Simulation summary

| compound | case | method | remark | result |
|---|---|---|---|---|
| amorphous SiO2 with 4.1 OH per nm² | band of the symmetric Si-C stretch of CH3 bonded to Si (one mode per cell) at the reacting site before the step O-H* + O-SiMe2(NMe2)* → (O)2SiMe2* + HNMe2 (earlier: SiMe2(NMe2)2 binds at O-H and loses NMe2 as HNMe2), 1.5 nm² cell | rev-vdW-DF2 | one small patch, and a learned potential made the glass | average length of the stretching bonds 1.863 angstrom |
| clean Si(001)-(2×1) surface | band of the Sn-H stretch of SnH bonded to three Si (one mode per cell) at the reacting site after the step AsH3(g) → AsH2* + H* (at the two atoms of one dimer (bare Si and bare Sn)), 2.4 nm² cell | DFT (PBEsol) | the product may have lower forms | average length of the stretching bonds 1.721 angstrom |
| hydroxylated α-Al2O3(0001), with 15.3 bridging OH per nm² | band of the Al-O stretch of OH bonded to two Al (2 modes per cell) at the reacting site after the step O-SiMe3* + ZnEt2 → O-ZnEt* + SiMe3Et (earlier: SiMe3(NMe2) binds at O-H and loses NMe2 as HNMe2), 1.4 nm² cell | r²SCAN+rVV10 | the product may have lower forms | average length of the stretching bonds 1.820 angstrom; Cartesian spring constant between the bonded atoms along the internuclear axis 10.6 eV/Å² |